Calculated properties

With DFT-LDA, we obtain for the BaCr2As2(1 0 1) surface (No. 139) (film 11.5 angstroms in thickness) (remark: not the ground state) a density of electronic states g(E) within roughly 0.2 eV on either side of the Fermi level of 0.751 states/eV per atom, a DOS spin polarization near EF of -15.14 % and a largest single-site spin moment (m_max) of 3.317 μ_B.

Calculations on a Zn_Al center in Hf2CuAl3 (No. 166) (sublattice concentration 1/12) with DFT-LDA yield a density of electronic states g(E) within roughly 0.4 eV on either side of the Fermi level of 0.727 states/eV per atom.

Calculations on a V_Bi[0] center (site 2 of 4) in Bi2SbTe3 (No. 156) (relative to the pure elements, supercell of 36 atoms) with PBE+D3(BJ) yield an energy of formation of 2.07 eV.

With MACE-MPA-0 (machine-learned potential), we obtain for a Pd_Pt center in PtHg4 (No. 229) (sublattice concentration 1/5) a ΔE_sub of -0.04 eV.

Calculations on the WP2(1 0 0) surface (No. 12) (film 11.1 angstroms in thickness) with GGA-PBEsol yield an E_vac − EF of 4.69 eV.

Calculations on the (100) surface of SnGeSiN4 (P21/m) (14.2 Å film) with GGA-PBEsol yield an E_surf of 1.90 J m⁻².

Calculations on a Sb_Ge center in MgGe2Br6 (No. 164) (sublattice concentration 1/8) with PBE0 (remark: doubtful) yield a total spin magnetic moment of the cell of 0.500 μ_B and a largest single-site spin moment (m_max) of 0.196 μ_B.

With PBE+D3(BJ), we obtain for ordered W0.5Mo0.5Se2 (No. 187) a bulk elastic modulus of 57 GPa.